Computed values

RuCp2 adsorbed on bare InP(110), coverage 0.68 per nm², intact by HSE06-D3//r²SCAN+rVV10 (remark: the same calculation in r2SCAN+rVV10 missed its lab check) -> adsorption energy (negative if bound) -0.90 eV
CH3Br adsorbate on the silicon-terminated (111) face of TiSi2 in the C54 structure by rev-vdW-DF2 (remark: this method missed its lab check) -> adsorption energy (negative if bound) -0.40 eV, formation energy (against CH4(g), HBr(g) and H2(g)) 0.36 eV
HfCl4 on Si(100)(2×1) with a single NH2 and a single H on each dimer, the NH2 groups aligned on one side of the row, coverage 0.85 per nm², intact by RPA@PBEsol//r²SCAN+rVV10 (remark: not checked against measurements) -> adsorption energy (negative if bound) -1.78 eV
C2H4 adsorbed on bare α-Al2O3(0001), coverage 0.73 per nm², intact by RPBE-D3//r²SCAN+rVV10 -> adsorption energy (negative if bound) -0.76 eV
SiHCl3(ads) on Si0.5Ge0.5(100)-(2×1)-Cl, with two Cl per dimer, one on each atom, coverage 0.82 per nm², intact by RPBE-D3//r²SCAN+rVV10 (remark: not checked against measurements; one random arrangement of the alloy) -> adsorption energy (negative if bound) -0.26 eV
acetic acid adsorbed on hydroxylated monoclinic HfO2(-111), with 2.3 terminal OH and 2.3 bridging OH per nm², coverage 0.76 per nm², intact by rev-vdW-DF2//r²SCAN+rVV10 (remark: not checked against measurements; at best metastable, as a reacted form is lower in r2SCAN+rVV10) -> adsorption energy (negative if bound) -1.46 eV
AlHCl2* on W(110) by RPBE//rev-vdW-DF2 (remark: the same calculation in rev-vdW-DF2 missed its lab check) -> adsorption energy (negative if bound) -2.14 eV, formation energy (against Al(s), HCl(g) and H2(g)) -3.76 eV
HN(CH3)2 adsorbed on Al/Ni-terminated NiAl(110) by r²SCAN+rVV10//rev-vdW-DF2 (remark: the same calculation in rev-vdW-DF2 missed its lab check) -> adsorption energy (negative if bound) -1.22 eV, formation energy (against CH4(g), NH3(g) and H2(g)) 0.90 eV
InMe3 adsorbed on Ge(100)-(2×1), with one H on each dimer atom, coverage 0.78 per nm², intact by rev-vdW-DF2//r²SCAN+rVV10 (remark: not checked against measurements; at best metastable, as a reacted form is lower in r2SCAN+rVV10) -> adsorption energy (negative if bound) -0.47 eV
cyclo[CH2CH2CH2CH2CH2] adsorbed on Al-terminated γ-TiAl(110) by rev-vdW-DF2 (remark: this method missed its lab check) -> adsorption energy (negative if bound) -0.37 eV, formation energy (against CH4(g) and H2(g)) 3.09 eV
acetic acid adsorbed on fluorinated wurtzite ZnO(10-10), with 11.9 F per nm², coverage 0.75 per nm², intact by rev-vdW-DF2//r²SCAN+rVV10 (remark: not checked against measurements; the surface is metastable, as it has a lower form) -> adsorption energy (negative if bound) -1.05 eV
acetylacetone (enol) adsorbed on hydroxylated β-Ga2O3(010), with 5.8 terminal OH and 5.8 bridging OH per nm², coverage 0.73 per nm², intact by HSE06-D3//r²SCAN+rVV10 (remark: not checked against measurements; at best metastable, as a reacted form is lower in r2SCAN+rVV10) -> adsorption energy (negative if bound) -1.02 eV
CFCOH* on Ru(0001) by RPBE//rev-vdW-DF2 (remark: the same calculation in rev-vdW-DF2 missed its lab check) -> adsorption energy (negative if bound) -3.56 eV, formation energy (against H2O(g), CH4(g), HF(g) and H2(g)) 3.82 eV
SiCl4 adsorbed on Cu(100), with half a layer of Cl in fourfold hollows (c(2×2)), coverage 0.99 per nm², intact by rev-vdW-DF2 (remark: not checked against measurements) -> adsorption energy (negative if bound) -0.33 eV
Hf(NEtMe)4 adsorbed on bare Ir(111), coverage 0.63 per nm², intact by r²SCAN+rVV10 (remark: this method missed its lab check) -> adsorption energy (negative if bound) -3.76 eV
BuOH adsorbed on amorphous Si2N2O with 1.7 NH2, 3.4 OH and 3.4 NH per nm², coverage 0.85 per nm², intact by RPBE-D3//r²SCAN+rVV10 (remark: not checked against measurements; one small patch, and a learned potential made the glass; the surface is metastable, as it has a lower form) -> adsorption energy (negative if bound) -1.01 eV
ZrCp(NMe2)3 adsorbed on bare rutile TiO2(110), coverage 0.87 per nm², intact by r²SCAN+rVV10 (remark: not checked against measurements; depends on the slab's thickness; at best metastable, as a reacted form is lower in r2SCAN+rVV10) -> adsorption energy (negative if bound) -1.52 eV
Cu(hfac)(cod) adsorbed on Al-terminated θ-CuAl2(001), cod: 1,5-cyclooctadiene, hfac: hexafluoroacetylacetonate by r²SCAN+rVV10//rev-vdW-DF2 (remark: the same calculation in rev-vdW-DF2 missed its lab check; a bond is so stretched that an adsorbate may be little more than its pieces; some starts fell apart, so it may be short-lived) -> adsorption energy (negative if bound) -3.27 eV, formation energy (against Cu(s), CH4(g), H2O(g), HF(g) and H2(g)) 16.45 eV
AlH(N(CH3)2)2 adsorbed on Al-terminated Al3Ti(110) by optB88-vdW//rev-vdW-DF2 (remark: the same calculation in rev-vdW-DF2 missed its lab check) -> adsorption energy (negative if bound) -2.79 eV, formation energy (against Al(s), CH4(g), NH3(g) and H2(g)) 0.59 eV
SiH2Br2 adsorbate on Mo3Si(110), Si-terminated by rev-vdW-DF2 (remark: this method missed its lab check; some starts fell apart, so it may be short-lived) -> adsorption energy (negative if bound) -1.69 eV, formation energy (against HBr(g), SiH4(g) and H2(g)) -3.21 eV
TiCl4 on an initially clean (100) surface of TiN, coverage 0.86 per nm², intact by rev-vdW-DF2 (remark: the same calculation in r2SCAN+rVV10 missed its lab check) -> adsorption energy (negative if bound) -3.85 eV
SO2 adsorbed on bare Rh(111), coverage 1.01 per nm², intact by rev-vdW-DF2 (remark: the same calculation in r2SCAN+rVV10 missed its lab check) -> adsorption energy (negative if bound) -1.88 eV
ZnEt2 adsorbed on α-cristobalite SiO2(101) with 2.4 OSiMe3 and 2.4 OH per nm², coverage 0.61 per nm², intact by r²SCAN+rVV10 (remark: not checked against measurements; distant slab atoms move, so it may depend on the cell's size; one of several forms of this termination) -> adsorption energy (negative if bound) -0.89 eV
SiClI3 adsorbate on Mo5Si3(110), Si-terminated by r²SCAN+rVV10//rev-vdW-DF2 (remark: the same calculation in rev-vdW-DF2 missed its lab check; some starts fell apart, so it may be short-lived) -> adsorption energy (negative if bound) -2.45 eV, formation energy (against HCl(g), SiH4(g), HI(g) and H2(g)) -5.31 eV
SiH3N(CH3)2 adsorbed on Mo(110) by rev-vdW-DF2 (remark: this method missed its lab check; some starts fell apart, so it may be short-lived) -> adsorption energy (negative if bound) -3.00 eV, formation energy (against CH4(g), NH3(g), SiH4(g) and H2(g)) -1.38 eV
EtOH adsorbed on GaN(0001), with NH2 on three in four of the top Ga atoms and NH3 on the rest, coverage 0.95 per nm², intact by RPBE-D3//r²SCAN+rVV10 (remark: not checked against measurements; the slab has an unscreened polarization field) -> adsorption energy (negative if bound) -0.43 eV
AlMe2Cl adsorbed on β-Si3N4(0001) with 6.0 OH and 6.0 NH per nm², coverage 0.67 per nm², intact by RPA+rSE@PBEsol//r²SCAN+rVV10 (remark: not checked against measurements; counts from the monomer, though the vapour can be largely dimers; the surface is metastable, as it has a lower form; a bond of the surface opens) -> adsorption energy (negative if bound) -1.52 eV
Si(OEt)4 adsorbed on bare cubic TaN(100), distorted, coverage 0.65 per nm², intact by rev-vdW-DF2 (remark: the same calculation in r2SCAN+rVV10 missed its lab check; the thin slab distorts; the surface is metastable, as it has a lower form) -> adsorption energy (negative if bound) -2.97 eV
Ta(NtBu)(NEt2)3 adsorbed on bare bixbyite Y2O3(111), coverage 0.52 per nm², intact by r²SCAN+rVV10 (remark: not checked against measurements) -> adsorption energy (negative if bound) -2.90 eV
SiCl4 adsorbed on hydroxylated hexagonal La2O3(0001), with 10.0 OH per nm², coverage 0.83 per nm², intact by HSE06-D3//r²SCAN+rVV10 (remark: not checked against measurements; one of several forms of this termination; the surface is metastable, as it has a lower form; at best metastable, as a reacted form is lower in r2SCAN+rVV10; a bond of the surface opens) -> adsorption energy (negative if bound) -2.87 eV
PCl3 adsorbed on bare Co(0001), coverage 1.19 per nm², intact by vdW-DF2 (remark: the same calculation in r2SCAN+rVV10 missed its lab check; at best metastable, as a reacted form is lower in r2SCAN+rVV10) -> adsorption energy (negative if bound) -0.95 eV
O3 adsorbed on a free monolayer of WSe2, coverage 0.66 per nm², intact by r²SCAN+rVV10 (remark: not checked against measurements; the gap nearly closes, so it's sensitive to the cell and method) -> adsorption energy (negative if bound) -0.34 eV